Simulation summary

- polar orthorhombic HfO2 (space group 29) with cation-site Cd at 3.12% and compensating O vacancies on 1.56% of the O sublattice, stress-free, one quasi-random Hf31CdO63 cell, lowest unconstrained path found for polarization reversal in 32 formula units: LDA (remark: not checked against measurements) ferroelectric switching barrier 53.1 meV per formula unit
- polar orthorhombic (Pca21) HfO2 with Ta on 3.12% of the cation sites and N on 1.56% of the anion sites, stress-free, one quasi-random Hf31TaO63N cell, uniform polarization reversal with oxygen crossing the cation planes, through Pbcm: HSE06 on r2SCAN+rVV10 geometries (remark: not checked against measurements) ferroelectric switching barrier 191.0 meV per formula unit
- Pca2_1 HfO2:(Al,Sc) with 6.25% Al and 6.25% Sc on the cation sublattice and 3.12% charge-compensating V_O on the O sublattice, stress-free, one quasi-random Hf28Al2Sc2O62 cell, lowest unconstrained path found for polarization reversal in 32 formula units: r2SCAN (remark: not checked against measurements) ferroelectric switching barrier 16.1 meV per formula unit
- polar orthorhombic (Pca21) HfO2 with Ba on 3.12% of the cation sites and compensating vacancies on 1.56% of the O sites, (111) film at +3% biaxial strain, one quasi-random Hf31BaO63 cell, lowest unconstrained path found for polarization reversal in 32 formula units: PBEsol (remark: not checked against measurements; the path passes a structure below both polar states) ferroelectric switching barrier 9.8 meV per formula unit
- Ce-alloyed polar Pca2₁ Hf0.5Zr0.5O2 with Ce on 6.25% of cation sites, (111) film at +2% biaxial strain, one quasi-random Hf15Zr15Ce2O64 cell, uniform polarization reversal through the tetragonal structure: r2SCAN (remark: not checked against measurements; the tetragonal structure is distorted) ferroelectric switching barrier 33.5 meV per formula unit, energy difference between the reversed and initial states at fixed dopant positions -4.5 meV per formula unit, half the switched polarization along c 43.2 μC/cm2
- wurtzite GaN doped with 41.7% Er on the cation sites, stress-free, one quasi-random Ga28Er20N48 cell, lowest unconstrained path found for polarization reversal in 48 formula units: LDA (remark: not checked against measurements) ferroelectric switching barrier 54.8 meV per formula unit
- polar orthorhombic Hf0.5Zr0.5O2 (space group 29) with cation-site Y at 6.25% and compensating O vacancies on 1.56% of the O sublattice, (111) film at -3% biaxial strain, one quasi-random Hf15Zr15Y2O63 cell, uniform polarization reversal with oxygen crossing the cation planes, through Pbcm: r2SCAN (remark: not checked against measurements) ferroelectric switching barrier 137.4 meV per formula unit, energy difference between the reversed and initial states at fixed dopant positions 12.8 meV per formula unit, half the switched polarization along c 67.3 μC/cm2
- polar orthorhombic ZrO2 (space group 29) with cation-site Ca at 3.12% and compensating O vacancies on 1.56% of the O sublattice, (001) film at +2% biaxial strain, one quasi-random Zr31CaO63 cell, uniform polarization reversal with the polar and spacer layers swapping roles: r2SCAN (remark: not checked against measurements) ferroelectric switching barrier 12.3 meV per formula unit, energy difference between the reversed and initial states at fixed dopant positions 10.0 meV per formula unit, half the switched polarization along c 38.7 μC/cm2
- polar orthorhombic (Pca21) ZrO2 with Al on 12.5% of the cation sites and compensating vacancies on 3.12% of the O sites, stress-free, one quasi-random Zr28Al4O62 cell, lowest unconstrained path found for polarization reversal in 32 formula units: r2SCAN+rVV10 (remark: not checked against measurements; the polar phase is strongly distorted) ferroelectric switching barrier 91.0 meV per formula unit
- polar orthorhombic Hf0.5Zr0.5O2 (space group 29) with cation-site Sc at 6.25% and compensating O vacancies on 1.56% of the O sublattice, (001) film at 0% biaxial strain, one quasi-random Hf15Zr15Sc2O63 cell, uniform polarization reversal with the polar and spacer layers swapping roles: r2SCAN+rVV10 (remark: not checked against measurements) ferroelectric switching barrier 54.1 meV per formula unit, energy difference between the reversed and initial states at fixed dopant positions 12.6 meV per formula unit, half the switched polarization along c 49.8 μC/cm2
- wurtzite Al0.83Sc0.17N doped with 50% Ga on the cation sites, stress-free, one quasi-random Ga24Al16Sc8N48 cell, lowest unconstrained path found for polarization reversal in 48 formula units: PBEsol (remark: not checked against measurements) ferroelectric switching barrier 88.6 meV per formula unit
- polar orthorhombic (Pca21) HfO2 with Si on 6.25% of the cation sites, (111) film at 0% biaxial strain, one quasi-random Hf30Si2O64 cell, lowest unconstrained path found for polarization reversal in 32 formula units: r2SCAN+rVV10 (remark: not checked against measurements) ferroelectric switching barrier 20.6 meV per formula unit
- polar o-phase of HfO2 (Pca2_1) with Sn substituting 6.25% of the cations and 3.12% of the O sites left vacant without charge compensation, stress-free, one quasi-random Hf30Sn2O62 cell, uniform polarization reversal with oxygen crossing the cation planes, through Pbcm: r2SCAN+rVV10 (remark: not checked against measurements) ferroelectric switching barrier 143.8 meV per formula unit, energy difference between the reversed and initial states at fixed dopant positions -0.1 meV per formula unit, half the switched polarization along c 66.8 μC/cm2
- polar orthorhombic Hf0.5Zr0.5O2 (space group 29) with cation-site Cd at 6.25% and compensating O vacancies on 3.12% of the O sublattice, stress-free, one quasi-random Hf15Zr15Cd2O62 cell, uniform polarization reversal with the polar and spacer layers swapping roles: r2SCAN (remark: not checked against measurements) ferroelectric switching barrier 59.4 meV per formula unit, energy difference between the reversed and initial states at fixed dopant positions 38.9 meV per formula unit, half the switched polarization along c 46.6 μC/cm2
- wurtzite GaN doped with 16.7% Gd on the cation sites, (0001) film at -1% biaxial strain, one quasi-random Ga40Gd8N48 cell, uniform polarization reversal through the layered hexagonal structure: LDA (remark: not checked against measurements) ferroelectric switching barrier 499.6 meV per formula unit, energy difference between the reversed and initial states at fixed dopant positions 5.1 meV per formula unit
- Pca2_1 Hf0.5Zr0.5O2:(Y,Ti) with 6.25% Y and 3.12% Ti on the cation sublattice and 1.56% charge-compensating V_O on the O sublattice, stress-free, one quasi-random Zr15Hf14Y2TiO63 cell, uniform polarization reversal through the tetragonal structure: PBEsol (remark: not checked against measurements) ferroelectric switching barrier 32.7 meV per formula unit, energy difference between the reversed and initial states at fixed dopant positions 2.4 meV per formula unit, half the switched polarization along c 49.2 μC/cm2
- Pca2_1 ZrO2:(Gd,Ce) with 6.25% Gd and 3.12% Ce on the cation sublattice and 1.56% charge-compensating V_O on the O sublattice, stress-free, one quasi-random Zr29Gd2CeO63 cell, lowest unconstrained path found for polarization reversal in 32 formula units: r2SCAN+rVV10 (remark: not checked against measurements) ferroelectric switching barrier 27.4 meV per formula unit
- Ce-alloyed polar Pca2₁ ZrO2 with Ce on 6.25% of cation sites, (111) film at -2% biaxial strain, one quasi-random Zr30Ce2O64 cell, uniform polarization reversal through the tetragonal structure: r2SCAN+rVV10 (remark: not checked against measurements) ferroelectric switching barrier 32.2 meV per formula unit, energy difference between the reversed and initial states at fixed dopant positions 7.5 meV per formula unit, half the switched polarization along c 55.0 μC/cm2, spontaneous polarisation normal to the film surface, Ps,⊥ 32.8 μC/cm2
- Ge-alloyed polar Pca2₁ ZrO2 with Ge on 6.25% of cation sites, (111) film at 0% biaxial strain, one quasi-random Zr30Ge2O64 cell, uniform polarization reversal through the tetragonal structure: LDA (remark: not checked against measurements) ferroelectric switching barrier 20.6 meV per formula unit, energy difference between the reversed and initial states at fixed dopant positions 9.6 meV per formula unit, half the switched polarization along c 48.1 μC/cm2
- polar orthorhombic (Pca21) Hf0.5Zr0.5O2 with Sn on 18.8% of the cation sites, stress-free, one quasi-random Hf13Zr13Sn6O64 cell, uniform polarization reversal with oxygen crossing the cation planes, through Pbcm: PBEsol (remark: not checked against measurements) ferroelectric switching barrier 149.3 meV per formula unit, energy difference between the reversed and initial states at fixed dopant positions 2.0 meV per formula unit, half the switched polarization along c 73.5 μC/cm2
- wurtzite GaN doped with 4.17% Er on the cation sites, stress-free, one quasi-random Ga46Er2N48 cell, uniform polarization reversal through the layered hexagonal structure: HSE06 on r2SCAN+rVV10 geometries (remark: not checked against measurements) ferroelectric switching barrier 456.5 meV per formula unit
- polar orthorhombic (Pca21) Hf0.5Zr0.5O2 with Cd on 3.12% of the cation sites and compensating vacancies on 1.56% of the O sites, stress-free, one quasi-random Zr16Hf15CdO63 cell, lowest unconstrained path found for polarization reversal in 32 formula units: HSE06 on r2SCAN+rVV10 geometries (remark: not checked against measurements) ferroelectric switching barrier 43.9 meV per formula unit
- polar Pca2₁ Hf0.5Zr0.5O2 with cation-site fractions of 12.5% Ga and 12.5% Ta, stress-free, one quasi-random Hf12Zr12Ga4Ta4O64 cell, uniform polarization reversal through the tetragonal structure: HSE06 on r2SCAN+rVV10 geometries (remark: not checked against measurements; the tetragonal structure is distorted) ferroelectric switching barrier 13.2 meV per formula unit
- polar orthorhombic (Pca21) ZrO2 with Ga on 3.12% of the cation sites and F on 1.56% of the anion sites, stress-free, one quasi-random Zr31GaO63F cell, uniform polarization reversal with oxygen crossing the cation planes, through Pbcm: r2SCAN (remark: not checked against measurements) ferroelectric switching barrier 135.2 meV per formula unit, energy difference between the reversed and initial states at fixed dopant positions 0.1 meV per formula unit, half the switched polarization along c 69.9 μC/cm2
- polar Pca2₁ HfO2 with cation-site fractions of 12.5% Ga and 12.5% Ta, stress-free, one quasi-random Hf24Ga4Ta4O64 cell, uniform polarization reversal with oxygen crossing the cation planes, through Pbcm: PBEsol (remark: not checked against measurements) ferroelectric switching barrier 146.7 meV per formula unit, energy difference between the reversed and initial states at fixed dopant positions 2.4 meV per formula unit, half the switched polarization along c 78.1 μC/cm2
- polar orthorhombic ZrO2 (space group 29) with cation-site Co at 3.12% and compensating O vacancies on 1.56% of the O sublattice, stress-free, one quasi-random Zr31CoO63 cell, uniform polarization reversal with oxygen crossing the cation planes, through Pbcm: HSE06 on r2SCAN+rVV10 geometries (remark: not checked against measurements) ferroelectric switching barrier 155.6 meV per formula unit
- polar Pca2₁ ZrO2 with cation-site fractions of 6.25% Ga and 6.25% Nb, stress-free, one quasi-random Zr28Ga2Nb2O64 cell, uniform polarization reversal with the polar and spacer layers swapping roles: PBEsol (remark: not checked against measurements; another path to the same state is lower) ferroelectric switching barrier 72.6 meV per formula unit
- polar orthorhombic (Pca21) HfO2 with Ce on 6.25% of the cation sites, (001) film at 0% biaxial strain, one quasi-random Hf30Ce2O64 cell, uniform polarization reversal with oxygen crossing the cation planes, through Pbcm: HSE06 on r2SCAN+rVV10 geometries (remark: not checked against measurements) ferroelectric switching barrier 196.6 meV per formula unit
- Sn-alloyed polar Pca2₁ HfO2 with Sn on 18.8% of cation sites, stress-free, one quasi-random Hf26Sn6O64 cell, uniform polarization reversal with oxygen crossing the cation planes, through Pbcm: LDA (remark: not checked against measurements) ferroelectric switching barrier 158.2 meV per formula unit, energy difference between the reversed and initial states at fixed dopant positions 1.0 meV per formula unit, half the switched polarization along c 71.6 μC/cm2
- polar orthorhombic (Pca21) HfO2 with Y on 3.12% of the cation sites, Gd on 3.12% of the cation sites and compensating vacancies on 1.56% of the O sites, stress-free, one quasi-random Hf30YGdO63 cell, uniform polarization reversal with the polar and spacer layers swapping roles: PBEsol (remark: not checked against measurements; another path to the same state is lower) ferroelectric switching barrier 91.2 meV per formula unit
- wurtzite AlN alloyed with Ca and Ta at 16.7% and 8.33% of the cation sites, respectively, stress-free, one quasi-random Al36Ca8Ta4N48 cell, lowest unconstrained path found for polarization reversal in 48 formula units: r2SCAN+rVV10 (remark: not checked against measurements) ferroelectric switching barrier 70.7 meV per formula unit
- polar Pca2₁ orthorhombic ZrO2, (001) film at +2% biaxial strain, uniform polarization reversal through the tetragonal structure: LDA (remark: not checked against measurements) ferroelectric switching barrier 45.2 meV per formula unit, half the switched polarization along c 50.2 μC/cm2